Formula	Symmetry	Functional	Hole effective mass m$_h$* harmonically averaged over directions [mₑ]
tetragonal Sr$_2$HgP$_2$	I4/mmm	LAK	0.472
trigonal Hf$_2$TiSiC$_4$	P3m1	mTASK	2.758